Computed values

According to r2SCAN meta-GGA, tantalum metal (space group No. 229) (uniaxial tension along [111] superimposed on a constant hydrostatic tensile stress of 2 GPa, other stress components relaxed, stress and strain relative to the hydrostatic state) (remark: the structure may change to another form before the highest stress) has an interatomic distance for the most elongated Ta–Ta neighbor pair under 9.4% tensile strain of 3.139 Å, an interatomic distance for the most elongated Ta–Ta neighbor pair under 10% tensile strain of 3.157 Å, an interatomic distance for the most elongated Ta–Ta neighbor pair under 12.5% tensile strain of 3.229 Å, an interatomic distance for the most elongated Ta–Ta neighbor pair under 15% tensile strain of 3.301 Å and an interatomic distance for the most elongated Ta–Ta neighbor pair under 17.5% tensile strain of 3.372 Å.